Simulation summary

Compound & Space group & System & Method & Lattice thermal conductivity within one 100 nm grain (a) [W/(m K)] & Lattice thermal conductivity within one 100 nm grain (b) [W/(m K)] & Lattice thermal conductivity within one 100 nm grain (c) [W/(m K)] \\
\hline
ilmenite-type O3SiZn & - & temperature: 300 K & r²SCAN & 9.5 & 9.5 & 5.4 \\
B2BaGeO6 & No. 148 & temperature: 600 K & r²SCAN & 3.3 & 3.3 & 1.2 \\
GeSSe & No. 14 & temperature: 600 K & r²SCAN+rVV10 & 0.48 & 0.99 & 1.6 \\
CaSi2B2O8 & P-1 & at 300 K & r²SCAN & 3.8 & 3.5 & 3.3 \\
Al5CuSe8 & No. 111 & temperature: 600 K & r²SCAN & 2.2 & 2.2 & 1.1 \\
ilmenite-type MnO3Sn & - & temperature: 600 K & r²SCAN+U & 3.3 & 3.3 & 2.4 \\
BaCu2S3SeSi & No. 1 & temperature: 300 K & r²SCAN & 0.67 & 0.83 & 0.52 \\
CsTe3TmZn & No. 63 & temperature: 300 K & r²SCAN+rVV10 & 1.5 & 0.39 & 0.99 \\
F5GdK2 & No. 62 & temperature: 300 K & r²SCAN & 0.85 & 1.4 & 0.86 \\
Al2SSe2 & No. 109 & temperature: 300 K & r²SCAN+rVV10 & 2.6 & 2.6 & 1.8 \\
SeSnTe & No. 12 & temperature: 600 K & r²SCAN+rVV10 & 0.63 & 1.9 & 1.8 \\
Cd5S4Te & No. 160 & temperature: 300 K & r²SCAN+rVV10 & 3.1 & 3.1 & 1.2 \\
AuCs3Ge4 & No. 59 & temperature: 300 K & r²SCAN & 0.30 & 0.24 & 0.48 \\
Cs2Li2O4Ti & No. 2 & temperature: 300 K & r²SCAN & 1.0 & 1.0 & 0.72 \\
beta-CdO4U & - & temperature: 600 K & r²SCAN & 3.7 & 2.4 & 5.0 \\
Ba2SrCaSb2O & Immm & at 300 K & r²SCAN+rVV10 & 2.2 & 2.0 & 0.74 \\